Computed values

Ta<sub>4</sub>CrB<sub>3</sub> in I4/mcm by r2SCAN meta-GGA => formation energy ΔE<sub>cp</sub> relative to the most competing phases 25 meV per atom, density of states at the Fermi energy 0.29 per eV per atom
Cs<sub>3</sub>CoS<sub>3</sub> in C2/c by r2SCAN meta-GGA => formation energy ΔE<sub>cp</sub> relative to the most competing phases 6 meV per atom
Zn4Te3S in I-42m by r²SCAN+rVV10 => formation energy ΔE<sub>cp</sub> relative to the most competing phases 30 meV per atom
Pd<sub>5</sub>Cu<sub>10</sub>Sn<sub>3</sub> in I4mm by r2SCAN meta-GGA => formation energy ΔE<sub>cp</sub> relative to the most competing phases 89 meV per atom, density of states at the Fermi energy 0.34 per eV per atom
MnSnO<sub>4</sub> in P2/c by r²SCAN+U => formation energy ΔE<sub>cp</sub> relative to the most competing phases 42 meV per atom
CsTl<sub>4</sub>BrCl<sub>4</sub> in P-3m1 by r2SCAN meta-GGA => formation energy ΔE<sub>cp</sub> relative to the most competing phases 27 meV per atom
Tl<sub>2</sub>CuAu<sub>3</sub>Se<sub>3</sub> in P2/c by r²SCAN+rVV10 => formation energy ΔE<sub>cp</sub> relative to the most competing phases 24 meV per atom
SrMoSiN4 in I-4 by DFT (PBE) => formation energy ΔE<sub>cp</sub> relative to the most competing phases 2 meV per atom
Pb<sub>2</sub>MgF<sub>6</sub> in I4/mmm by HSE06 hybrid DFT => formation energy ΔE<sub>cp</sub> relative to the most competing phases 29 meV per atom
LuMg2TaN4 in P2/c by r2SCAN meta-GGA => formation energy ΔE<sub>cp</sub> relative to the most competing phases 27 meV per atom
Ni<sub>7</sub>O<sub>8</sub> in C2/m by r²SCAN+U => formation energy ΔE<sub>cp</sub> relative to the most competing phases 62 meV per atom, density of states at the Fermi energy 0.26 per eV per atom
KFe<sub>2</sub>OF<sub>5</sub> in P4/mmm by r²SCAN+U => formation energy ΔE<sub>cp</sub> relative to the most competing phases 47 meV per atom